First-principles data

At the hybrid DFT (HSE06) level, Cl on O's site next to Nb on Zr's site in monoclinic ZrO2 [P21/c] (charge 0, spin 1, on the O site with 3 Zr at a mean 2.09 Å, about C1 symmetry, nucleus: O with 3 Zr at 2.14 to 2.29 Å and 1 Nb at 2.23 Å, 2.23 Å from the atom with the most spin) shows an oxygen-17 hyperfine interaction tensor eigenvalue closest to zero of 0.77 MHz, an intermediate-magnitude principal value of the ¹⁷O hyperfine tensor of -2.17 MHz, an oxygen-17 hyperfine interaction tensor eigenvalue farthest from zero of 4.42 MHz and a core correction A_1c to the ¹⁷O Fermi-contact hyperfine coupling of 1.05 MHz. According to hybrid DFT (HSE06), the Ta-Zr pair (TaHf–ZrHf) in ferroelectric orthorhombic HfO2 (charge 0, spin 1/2, about C1 symmetry, nucleus: O with 3 Hf at 2.12 to 2.24 Å and 1 Ta at 2.13 Å, 2.13 Å from the atom with the most spin) (remark: the electron may be partly the host's own) has an oxygen-17 hyperfine interaction tensor eigenvalue closest to zero of 4.64 MHz, an intermediate-magnitude principal value of the ¹⁷O hyperfine tensor of 6.37 MHz, an oxygen-17 hyperfine interaction tensor eigenvalue farthest from zero of -7.86 MHz and a core correction A_1c to the ¹⁷O Fermi-contact hyperfine coupling of 1.84 MHz. At the hybrid DFT (HSE06) level, Co on Hf's site in HfZrO4 [Pc] (polar orthorhombic phase, Hf and Zr in alternate (001) planes, charge -3, spin 1, about C1 symmetry, nucleus: O with 1 Zr at 2.01 Å, 1 Hf at 2.04 Å and 1 Co at 2.07 Å, 2.07 Å from the atom with the most spin) shows an oxygen-17 hyperfine interaction tensor eigenvalue closest to zero of -9.81 MHz, an intermediate-magnitude principal value of the ¹⁷O hyperfine tensor of -10.1 MHz, an oxygen-17 hyperfine interaction tensor eigenvalue farthest from zero of -14.5 MHz and a core correction A_1c to the ¹⁷O Fermi-contact hyperfine coupling of 0.37 MHz.